Calculations on La₆PS₅ (C2/m) with PET-MAD-S 1.6 (machine-learned potential) yield a lowest optical phonon frequency at Γ (imaginary shown as negative) of 95.88 cm^-1. With PET-OMat-S (machine-learned potential), we obtain for Hf2NiAg3 (P4mm) a lowest optical phonon frequency at Γ (imaginary shown as negative) of 69.13 cm^-1. Calculations on Rh5Pt3 (P4/mmm) with GGA-PBEsol yield a lowest optical phonon frequency at Γ (imaginary shown as negative) of 61.93 cm^-1. Calculations on AgAs₂ (P2₁/c) with GGA-PBEsol yield a lowest optical phonon frequency at Γ (imaginary shown as negative) of 48.84 cm^-1. With PET-MAD-S 1.6 (machine-learned potential), we obtain for Mg₄CuZn (I422) a lowest optical phonon frequency at Γ (imaginary shown as negative) of 129.8 cm^-1. With r2SCAN meta-GGA, we obtain for Ba3Ag7In2 (R-3m) a lowest optical phonon frequency at Γ (imaginary shown as negative) of 38.54 cm^-1. With SevenNet-0 (machine-learned potential), we obtain for CaCu2As2 (P4/nmm) a lowest optical phonon frequency at Γ (imaginary shown as negative) of 40.04 cm^-1. With MACE-MPA-0 (machine-learned potential), we obtain for MgAu2Sn (Fm-3m) a lowest optical phonon frequency at Γ (imaginary shown as negative) of 54.21 cm^-1. Calculations on Rb2Cd2SSe2 (C2/m) with GGA-PBEsol yield a lowest optical phonon frequency at Γ (imaginary shown as negative) of 27.39 cm^-1. With SevenNet-0 (machine-learned potential), we obtain for PdNi₅ (P6̄2m) a lowest optical phonon frequency at Γ (imaginary shown as negative) of 118.5 cm^-1. Calculations on CrPdAs (Pnma) with GGA-PBEsol yield a lowest optical phonon frequency at Γ (imaginary shown as negative) of 51.21 cm^-1. Calculations on Sr3SeTe2 (Immm) with SevenNet-l3i5 (machine-learned potential) yield a lowest optical phonon frequency at Γ (imaginary shown as negative) of 55.13 cm^-1. Calculations on PdZrSb₂ (P4/nmm) with GGA-PBEsol yield a lowest optical phonon frequency at Γ (imaginary shown as negative) of 63.63 cm^-1. Calculations on Zr₃IrNi₂Zn₃ (P6̄2m) with GGA-PBEsol yield a lowest optical phonon frequency at Γ (imaginary shown as negative) of 99.93 cm^-1. Calculations on ZrPtSSe3 (Cm) with PET-OMat-S+D3(BJ) (machine-learned potential) yield a lowest optical phonon frequency at Γ (imaginary shown as negative) of 72.04 cm^-1. Calculations on Sc₄C₂F (R3̄m) with GGA-PBEsol yield a lowest optical phonon frequency at Γ (imaginary shown as negative) of 50.98 cm^-1.